DFT results

gaseous GaCl2(OH)⁻ (doublet, anion of: dichloro(hydroxo)gallium) was studied in ωB97X-D3(BJ), where its shortest Ga–Cl bond length (central atom to ligand) equals 2.266 Å, its longest Ga(center)–Cl(ligand) distance equals 2.290 Å, its distance between the gallium and oxygen atoms equals 1.852 Å, its ∠Cl–Ga–Cl equals 108 degrees, its narrowest Cl–Ga–O angle equals 104 degrees and its largest Cl–Ga–O bond angle equals 109 degrees.
gaseous TaEt (name: ethyltantalum) was studied in binary-encounter-Bethe (BEB) theory on Hartree-Fock orbitals with an ωB97M-V threshold (remark: not checked against measurements; Hartree-Fock's electronic state may differ from DFT's), where its k<sub>iz</sub> (Maxwellian, T<sub>e</sub> = 2 eV) equals 1.4e-15 m³/s, its k<sub>iz</sub> (Maxwellian, T<sub>e</sub> = 3 eV) equals 7e-15 m³/s, its k<sub>iz</sub> (Maxwellian, T<sub>e</sub> = 5 eV) equals 3e-14 m³/s and its k<sub>iz</sub> (Maxwellian, T<sub>e</sub> = 10 eV) equals 1.1e-13 m³/s.
Within r2SCAN, B trapped at a vacancy of Al in OsAl in Pm-3m (B next to 8 Os and 6 Al) (remark: rough, from a coarse k-mesh) is found to have an Ω<sub>rel</sub> of -6.4 Å³.
the wet-etch step in which H<sub>3</sub>PO<sub>4</sub> in water breaks the In-As bond of the InAs cluster model InCl<sub>2</sub>(H<sub>2</sub>O)-AsH<sub>2</sub> (with 3 extra explicit water molecules and 1 M etchant, route where the new group first attaches to the metal) was studied in LC-ωPBE-D3(BJ)/SMD//B3LYP-D4 (remark: this method missed its lab check; the change with temperature is unreliable; the metal has fewer neighbors than in many solids, so may react far more easily than its film; the metal may hold too few waters; ωB97M-V's barriers on metals are below measured ones), where its base-10 logarithm of the per-bond Eyring rate in s⁻¹ at 80 °C and an etchant concentration of 1 mol L⁻¹ equals 5.0 and its base-10 logarithm of the per-bond Eyring rate in s⁻¹ at 160 °C and an etchant concentration of 1 mol L⁻¹ equals 4.4.
Within r2SCAN+rVV10, a Pca2_1 HfO<sub>2</sub> (011) slab in vacuum (8 cation layers) (c as the polar axis, uptake of 3 H<sub>2</sub>O per surface in a 37 Å² cell) (remark: not checked against measurements) is found to have a (d_7,8 − d<sub>bulk</sub>)/d<sub>bulk</sub> for cation planes numbered from the +P face of 1.9 %.
Within r2SCAN ΔSCF on r2SCAN+rVV10 geometries, an O atom (in C2H4O2; bonded to C, and to Si of the surface; accepting an H bond from O) of reacted acetic acid (turned into C3H7O2 (with CH3 from the slab, on Si)) on α-cristobalite SiO<sub>2</sub> (101) with a trimethylsiloxy grafting density of 2.4 nm⁻² and a surface OH density of 2.4 nm⁻² (adsorbate coverage of 0.61 per nm²) (remark: not checked against measurements; one of several forms of this termination; other products may be lower) is found to have an O 1s binding energy shift relative to O bonded to C in gas-phase AcOH of -1.31 eV, an initial-state O 1s chemical shift referenced to C-bonded O in the free AcOH molecule of 0.17 eV and a final-state contribution to the O 1s core-level shift relative to O bonded to C in gas-phase AcOH of -1.48 eV.
the reaction Si2H6* → 2 SiH3* on Ni-terminated δ-Ni2Si(100) (axes b < a < c) was studied in harmonic transition-state theory on optB88-vdW//rev-vdW-DF2 (remark: the same calculation in rev-vdW-DF2 missed its lab check on barriers; an earlier saddle may be higher; it probably has a faster way to split), where its log10 of the rate constant of the forward reaction in s⁻¹ at 200 °C equals 5.9, its log10 of the rate constant of the forward reaction in s⁻¹ at 300 °C equals 7.3, its log10 of the rate constant of the forward reaction in s⁻¹ at 400 °C equals 8.3, its base-10 logarithm of the per-site reverse rate constant in s⁻¹ at 300 °C and unit coverages equals 2.0 and its log10 of the probability of reaction per surface impingement from the gas at 300 °C equals 0.0.
Within scalar-relativistic r2SCAN, an isolated neutral H–Cl atom pair (collision: head-on, energy: CM frame, electronic state: lowest found) (remark: not checked against measurements) is found to have a minimum approach distance at an energy of 1 eV of 0.885 Å, a minimum approach distance at an energy of 3 eV of 0.844 Å, a minimum approach distance at an energy of 10 eV of 0.746 Å, a minimum approach distance at an energy of 30 eV of 0.606 Å, a minimum approach distance at an energy of 100 eV of 0.415 Å and a minimum approach distance at an energy of 300 eV of 0.2434 Å.
Within r2SCAN+rVV10, rutile-type TiO<sub>2</sub> with 2 substitutional Al on the Ti sublattice and 1 vacancy on the O sublattice per 8-formula-unit cell (film orientation: (100), biaxial strain: 0%, space group: Cm, configuration: lowest in energy found) (remark: not checked against measurements) is found to have an O contribution to the valence band maximum of 0.98, a proportion of the conduction band edge derived from titanium states of 0.89 and a proportion of the conduction band edge derived from oxygen states of 0.09.
Ca_In at the (111) intrinsic stacking fault in cubic InAs in F-43m, cubic (charge state -1, relative to its bulk site on the lower-energy side of the polar fault) was studied in PBEsol on rescaled r2SCAN geometries (VASP) (remark: not checked against measurements; uncertain by about 0.005 eV from the potential step across the fault), where its E<sub>seg</sub> (hexagonal stacking, 0.4 Å from the fault midplane toward the cation face) equals -0.073 eV and its site energy E<sub>site</sub> in hexagonal (ABA) stacking at a distance of 3.1 Å from the central plane of the fault in the anion-face direction equals -0.049 eV.
the gas-phase ligand-exchange reaction TaBr<sub>5</sub> + Al(CH<sub>3</sub>)<sub>3</sub> → Ta(CH<sub>3</sub>)Br<sub>4</sub> + Al(CH<sub>3</sub>)<sub>2</sub>Br was studied in ωB97X-D3(BJ), where its length of the new tantalum–carbon bond in the first reaction product equals 2.13 Å, its Mayer bond order of the new Ta-C bond in the first product equals 1.13, its Hirshfeld charge of Ta in the first product equals 0.54 e, its length of the newly formed Al–Br bond in the second product equals 2.27 Å, its Mayer bond index for the Al-Br bond formed in the second product equals 1.12 and its net charge on Al in the second product from Hirshfeld population analysis equals 0.55 e.
Within r2SCAN, C substituting for O in bixbyite In<sub>2</sub>O<sub>3</sub> in Ia-3, cubic (charge +4, atom: O with 1 C at 1.29 Å and 2 In at 2.23 to 2.34 Å, 1.3 Å from the defect) (remark: metastable, as the same atoms form a lower defect) is found to have a ground-state partial charge on oxygen from Bader analysis of -1.27 e and a defect-induced change in the Bader charge on oxygen of 0.02 e.
Within r2SCAN+rVV10, wurtzite AlN doped with 16.7% Sb on the cation sites (fully relaxed, one Al<sub>40</sub>Sb<sub>8</sub>N<sub>48</sub> SQS, uniform switching through the layered hexagonal (P6_3/mmc) structure) (remark: not checked against measurements) is found to have an energy difference between the reversed and initial states at fixed dopant positions of -6.9 meV per formula unit.
Within r2SCAN-D4//ωB97X-D3(BJ), the gas-phase reaction HF + Si(CH3)(OSiH3)3 → CH4 + SiF(OSiH3)3 (second reactant: a molecular model of a methyl; surface modeled: a low-k organosilicate) (remark: not checked against measurements) is found to have an activation enthalpy ΔH‡ at 298 K for the singlet pathway from isolated reactants of 117.7 kJ mol⁻¹.
The reaction AlI2* + F* + SiI4(g) → AlI3* + SiFI3(g) at the added Al atom (originally bonded to 5 F) on α-AlF<sub>3</sub>(01-12) with one extra AlF<sub>3</sub> formula unit (in-plane supercell area: 1.92 nm2) was studied in HSE06-D3(BJ)//r2SCAN+rVV10 (remark: not checked against measurements; a state may be metastable), where its energy change on ligand uptake equals -0.07 eV.
Within rev-vdW-DF2, the surface reaction CHC(O)CHC(C)O_ads → CC(O)CHC(C)O_ads + H_ads on single-crystal Rh(211) (remark: this method missed its lab check) is found to have an activation energy from the adsorbed reactant of 0.54 eV.
An O atom (bonded to C; O-C 1.16 Å; one of 2 alike) of intact adsorbed Ni(CO)4 on clean (110) surface of NiAl (adsorbate coverage of 1.08 per nm²) was studied in PBEsol ΔSCF on r2SCAN+rVV10 geometries (remark: not checked against measurements; partly dissociated, with a bond stretched by over 18%; at best metastable, as a reacted form is lower), where its O 1s CLS vs. C-bonded O in gas-phase Ni(CO)<sub>4</sub> (WF of the adsorbate-free surface added) equals -3.73 eV.
Within rev-vdW-DF2, H2 adsorbed on Mo(110) precovered with 7.1 CO per nm² (1.12 nm² cell) (remark: this method missed its lab check on clean surfaces) is found to have a binding energy to the surface (negative if bound) of -0.23 eV.
the gas-phase reaction Sn(OEt)2 → Sn(OH)(OEt) + C2H4 was studied in transition-state theory on ωB97M(2)//PBE0-D3(BJ) (remark: not checked against measurements), where its log10 of the high-pressure-limit rate constant in s⁻¹ at 200 °C equals -15.5, its log10 of the high-pressure-limit rate constant in s⁻¹ at 300 °C equals -10.4 and its log10 of the high-pressure-limit rate constant in s⁻¹ at 400 °C equals -6.8.
the removal of one bromine atom from an isolated CHFClBr molecule to leave CHFCl was studied in B2GP-PLYP-D3(BJ)//ωB97X-D3(BJ) (remark: not checked against measurements), where its BDE at 0 K equals 2.65 eV.
gaseous MoF5(NH2) (name: amidopentafluoromolybdenum) was studied in ωB97M-V//ωB97X-D3(BJ) (remark: not checked against measurements), where its ionisation energy (vertical) equals 11.68 eV, its adiabatic ionisation potential (AIP) equals 10.31 eV, its vertical electron affinity equals 2.95 eV, its adiabatic EA equals 3.73 eV and its VDE of the anion equals 4.18 eV.
Within PBEsol ΔSCF on HSE06 geometries, a Ga atom (bonded to 4 N at 1.92 to 1.95 Å; 3.8 Å from the defect's centre; 4.2 Å into the GaN from the interface at the N face (000-1) of GaN) at interstitial H (charge -1; 5.5 Å into the GaN from the interface at the Ga face (0001) of GaN) in a stack of epitaxial Al<sub>0.25</sub>Ga<sub>0.75</sub>N constrained to the in-plane lattice of its GaN(0001) substrate (remark: atoms' shifts narrowly missed their lab check; one small model of the interface; the alloy is an ordered stand-in) is found to have a Ga 2p BE shift vs. the same atom without the defect of -0.42 eV, an initial-state contribution to the Ga 2p core-level shift relative to the same atom without the defect of -0.41 eV and a final-state term of ΔE<sub>B</sub>(Ga 2p) relative to the same atom in the defect-free model of -0.01 eV.
Within r2SCAN+rVV10, a 3-layer stack of BN in Ab Bc Ca stacking (bottom-up stacking notation, uppercase anions, clamped-ion calculation in an external out-of-plane field D/ε0 (up is positive)) (remark: not checked against measurements) is found to have an α<sub>⊥</sub>/(ε_0A) (electronic polarizability normalized by area A, slope of potential step vs. field) of 6.17 Å.
An In atom (bonded to 5 O; 3.24 Å from the defect) at an O vacancy (charge +2; the missing O was bonded to 1 In and 2 Ga; nearest metals Ga at 1.7 Å, Ga at 1.9 Å, In at 2.2 Å, In at 3.2 Å and Ga at 3.5 Å) in amorphous In-Ga mixed oxide with a molar In-to-Ga ratio of 1:2 was studied in r2SCAN (remark: not checked against measurements; a learned potential made the glass; without the cell's charged background, about 0.2 eV higher per unit of positive charge; with the core hole its sign may differ), where its initial-state In 1s core-level binding energy shift relative to the In average in the defect-free film equals 0.37 eV and its change in the atom's initial-state In 1s binding energy on introducing the defect equals 0.10 eV.